First-principles data

When monoclinic Dy₆HfMgS₁₄Sc₂ (space group P2/m) (compare: mixture) is calculated with LDA against the same mixture relaxed again, the energy in LDA above the mixture of its competing phases is 31 meV per atom.
When cubic Ag₃Pt (space group Pm3̄m) (compare: mixture) is calculated with LDA against the same mixture relaxed again, the energy in LDA above the mixture of its competing phases is 42 meV per atom.
We ran LDA against the same mixture relaxed again on cubic CoFe₂Ni (space group Fm3̄m) (compare: mixture) and found that its energy in LDA above the mixture of its competing phases is 104 meV per atom.
When tetragonal Pt₂Sn₂TaY (space group I4̄2d) (compare: mixture) is calculated with LDA against the same mixture relaxed again, the energy in LDA above the mixture of its competing phases is -47 meV per atom.